According to r²SCAN, tetragonal (P42/nmc) Hf0.5Zr0.5O2 with Ga on 12.5% of the cation sites and compensating vacancies on 3.12% of the O sites (clamped to the polar phase's (001) plane at 0% biaxial strain, in its own lowest orientation, one quasi-random Hf14Zr14Ga4O62 cell) (remark: the same calculation in r2SCAN+rVV10 missed its lab check; the tetragonal cell is distorted, and is tetragonal only on average) has an energy relative to the polar Pca21 film of -16.1 meV per formula unit. According to r²SCAN, an O atom (bonded to 1 In and 2 Ga; to 2 In and 2 Ga without the defect; 3.22 Å from the defect) at an O vacancy with one H 2.7 Å away (charge -1; as H on metal; the missing O was bonded to 2 In and 1 Ga; the metals nearest to the vacant site are In at 1.5 Å, Ga at 1.7 Å, In at 2.9 Å, Zn at 3.2 Å and In at 3.3 Å) in amorphous 3:1:1 indium-gallium-zinc oxide (remark: not checked against measurements; a learned potential made the glass; metals trap two of the electrons, and in HSE06 such forms are almost never as stable as charge +1; includes a lasting rearrangement of the glass; without the cell's charged background, about 0.2 eV higher per unit of positive charge; with the core hole its sign may differ) has an initial-state O 1s binding-energy shift (relative to its element's mean in the defect-free film) of 0.49 eV and an initial-state O 1s binding-energy shift (relative to the same atom without the defect) of -0.12 eV. At the PBEsol + non-self-consistent spin-orbit coupling on rescaled r²SCAN geometries level, a freestanding 0.64-nm-thick (110)-oriented thin film of AuAl2 [Fm-3m, #225] (3 atomic layers, 300 K, current along [1-10]) (remark: not checked against measurements) shows a ballistic conductance per width (Fermi level shifted by -0.2 eV) of 5.48 G₀/nm, a ballistic conductance per width (Fermi level shifted by -0.1 eV) of 5.68 G₀/nm, a ballistic conductance per width (Fermi level shifted by +0.1 eV) of 6.11 G₀/nm and a ballistic conductance per width (Fermi level shifted by +0.2 eV) of 5.86 G₀/nm. According to DD-PBE0 on HSE06 geometries, a beryllium–oxygen defect pair (Be_Ga–O_As) in GaAs (charge -1, spin 1/2, about Cs symmetry, nucleus: Ga with 3 As at 2.46 Å, with the most spin) (remark: this charge is never the stable one) has a net spin on the atom (in its Voronoi cell) of 0.358 electrons. According to r²SCAN, a gallium–hydrogen defect pair (Ga_Sb–H_i) in GaSb (charge -1, atom: Sb with 4 Ga at 2.64 to 2.68 Å, 4.0 Å from the defect) has a Bader charge of Sb (ground state) of -0.33 e and a change in the Bader charge of Sb (from the perfect crystal) of -0.02 e. According to harmonic transition-state theory on rev-vdW-DF2, the surface reaction (CH3)2NNH2* → N(CH3)2* + NH2* on Mo(110) precovered with 1.7 PhEt/nm² (1.75 nm² cell, PhEt: ethylbenzene) (remark: this method missed its lab check on clean surfaces' barriers; the search may have missed a lower arrangement of the layer; any barrier to entering the layer is left out; may be too fast, as any rise to the separated fragments isn't counted) has a log10 of the reaction probability per collision from the gas (300 °C, if the layer doesn't block it) of 0.0. According to RPBE//rev-vdW-DF2, the reaction Ni(dmap)2* → Ni(CH3N(CH3)CHCH(CH3)O)(dmap)* + H* on Ni/Si-terminated NiSi(111) precovered with 2.6 H per nm² (1.54 nm² cell, dmap: 1-dimethylamino-2-propoxide) (remark: further bonds break past the saddle) has an activation barrier from the adsorbed reactant of 2.29 eV and an energy of the transition state relative to the gas-phase reactant of 0.41 eV. At the r²SCAN level, a Zn atom (bonded to 4 O and 1 H; to 4 O without the defect; 1.76 Å from the defect) at interstitial H (charge -1; as H on metal; nearest metals Zn at 1.6 Å, Zn at 1.8 Å, Zn at 3.1 Å, Zn at 3.2 Å and Ga at 3.3 Å) in amorphous Ga-Zn mixed oxide with a molar Ga-to-Zn ratio of 1:5 (remark: not checked against measurements; a learned potential made the glass; usually not the lowest form at this charge; without the cell's charged background, about 0.2 eV higher per unit of positive charge; with the core hole its sign may differ) shows an initial-state Zn 1s binding-energy shift (relative to its element's mean in the defect-free film) of 0.13 eV and an initial-state Zn 1s binding-energy shift (relative to the same atom without the defect) of 0.00 eV. At the rev-vdW-DF2 on r²SCAN+rVV10 geometries level, one HF molecule on free-standing graphene with a four-atom hole (one C and its three neighbours) (remark: r2SCAN+rVV10 missed its lab check on the few such cases measured; partly strain, at r2SCAN+rVV10's lattice constant) shows an energy relative to the free gas (at the transition state for passing through) of 2.15 eV. At the transition-state theory on ωB97M-V//r²SCAN+rVV10 level, the reaction O-H* + InMe3 → O-InMe2* + CH4 (first ligand exchange) on hydroxylated monoclinic HfO2(-111), with 2.3 terminal OH, 2.3 bridging OH and 2.3 H2O per nm² (1.31 nm² cell) (remark: r2SCAN+rVV10 missed its lab check on barriers) shows a log10 of the rate of crossing the barrier in s⁻¹ (from the gas at 1 Torr, per free site, 200 °C) of 3.7, a log10 of the rate of crossing the barrier in s⁻¹ (from the gas at 1 Torr, per free site, 300 °C) of 3.0 and a log10 of the rate of crossing the barrier in s⁻¹ (from the gas at 1 Torr, per free site, 400 °C) of 2.6. At the B3LYP-D4/C-PCM with no outer waters level, [Mn(CH2N5)(OH)(H2O)4] in water (distorted octahedral, sextet, ligand bound by 1 ring N; ligand, in any protonation state: 5-aminotetrazolate) shows a O-H bond length of the most positive H of 0.970 Å, a zero-point energy of 424.1 kJ/mol and a coordination number of Mn of 6. At the rev-vdW-DF2 level, the SiI2CH3–ScSi(010) adsorption system (scandium/silicon surface termination, Miller indices in the c < a < b setting) (remark: this method missed its lab check; some starts fell apart, so it may be short-lived) shows a formation energy (against CH4(g), SiH4(g), HI(g) and H2(g)) of -3.69 eV.